Calculated properties

Calculations on the band of the skeletal bend at Si bonded to C, two O and Si (mixed with the motion of the slab's own bonds; the 3rd highest in wavenumber of 3 such; one mode per cell) at the reacting site after the step Si-H* + SiPh(OMe)3 → Si-SiPh(OMe)2* + MeOH on H/Si(100)-(2×1) at 1 ML coverage (one H on each dimerized Si) (1.2 nm² per periodic cell) with PBEsol (remark: not checked against measurements; the product may have lower forms; less sure, as it couples to atoms that were held; rough, from few k-points) yield an in-plane infrared intensity I_x + I_y per cell of 7.3 km/mol.

With r2SCAN + Kubo-Greenwood on PBEsol geometries, we obtain for amorphous Ti48Si12N40 (a-Ti48Si12N40) (melt-quenched, static structure) (remark: this method missed its lab check on glasses; quenched so fast that a real film may be bonded otherwise; a learned potential made the glass) a residual electrical resistivity ρ_res of 259 μΩ-cm.

Calculations on a substitutional Pb impurity at the Ba site in rhombohedral BaTiO3 with DD-RSH-CAM (remark: a further charge may be stable) yield a most positive thermodynamically stable charge state of 2 e and a lowest stable charge state of 0.00 e.

Calculations on the isolated Sb adatom on Ag(111) at an A step (square microfacet) with PBEsol yield a total-energy difference, adatom at the base of the step minus adatom on the terrace of -0.887 eV.

Calculations on gaseous n-C3F7I (name: heptafluoro-1-iodopropane) with G0W0@ωB97X-D3(BJ)//ωB97X-D3(BJ) (remark: not checked against measurements) yield a negative of the energy of occupied level 18 relative to vacuum, counted from the highest, degenerate levels grouped of 39.0 eV and a negative of the energy of occupied level 20 relative to vacuum, counted from the highest, degenerate levels grouped of 40.6 eV.

With RPBE on rescaled rev-vdW-DF2 geometries, we obtain for inward migration of F at the C54-TiSi2(111) surface with Si termination (axes a < b < c, 1.5 F atoms/nm², from its most stable site up to 2.15 Å deep to that 2.15 to 4.3 Å deep) (remark: not checked against measurements; the clean surface is partly reconstructed; a lower route may have been missed; not the effective barrier, as the route passes a lower minimum that would trap the atom) an E_TS − E_IS without zero-point energy of 0.59 eV.

Calculations on a Cl atom (in Cl4W; bonded to W, and to 2 Mo of the surface) of reacted WCl5 (split into Cl4W (on Mo and O) and Cl (on Mo)) on Mo(110)-(2×1)-O (θ = 1/2, 3-fold hollow sites) (θ = 0.89 nm⁻²) with r2SCAN ΔSCF on r2SCAN+rVV10 geometries (remark: its lab check passed, but had no case like this; other products may be lower) yield a BE(Cl 2p3/2) relative to the Fermi edge with single-line experimental calibration of 199.00 eV.

Calculations on the gas-phase protolysis Ir(EtCp)(CO)2 + HCl → IrCl(CO)2 + EtCpH (EtCpH: 1-ethylcyclopentadiene) with PW6B95-D3(BJ)//ωB97X-D3(BJ) (remark: the same calculation in ωB97M-V missed its lab check on activation energies; a lower saddle may exist) yield an enthalpy barrier at 298 K with respect to the free reactants on the singlet potential energy surface of 114.3 kJ/mol.

With r2SCAN+rVV10, we obtain for a C atom (in CH3O; bonded to 3 H and O) of reacted MeOH (split into CH3O (on Zr) and H (on O)) on clean m-ZrO2(001) (θ = 0.93 nm⁻²) (remark: the surface is metastable, as it has a lower form; other products may be lower) a C–H bond length of 1.09 Å, a C–O bond length of 1.42 Å and a vertical distance above the highest heavy atom of the adsorbate-free surface of 1.7 Å.

With rev-vdW-DF2, we obtain for the band of the umbrella of CH3 bonded to N (one mode per cell) at the reacting site after the step O-H* + (O)2Hf(NEtMe)2* → (O)3Hf(NEtMe)* + HNEtMe (earlier: Hf(NEtMe)4 binds at O-H and loses NEtMe as HNEtMe, then the grafted group loses NEtMe as HNEtMe to another O-H) on amorphous SiO2 with 4.1 OH per nm² (1.5 nm² cell) (remark: such values missed their lab check in r2SCAN+rVV10; one small patch, and a learned potential made the glass; the product may have lower forms) a harm. freq. of 1401 1/cm.

With DD-PBE0 on HSE06 geometries, we obtain for Sr on Hf's site next to Y on Hf's site in HfO2 [Pca21] (charge 0, spin 1/2, about C1 symmetry, nucleus: Hf with 7 O at 2.02 to 2.25 Å, 4.39 Å from the atom with the most spin) (remark: a lower, rearranged state exists; the electron may be partly the host's own) a Voronoi atomic spin population ρ of 0.002 electrons.

With rev-vdW-DF2, we obtain for Si3H8 adsorbed on Si-terminated tetragonal MoSi2(112) precovered with 1.8 C6H6 per nm² (1.65 nm² cell) a longest Si-H bond length in the adsorbate of 1.50 Å and a largest Si-Si bond length inside the adsorbate of 2.35 Å.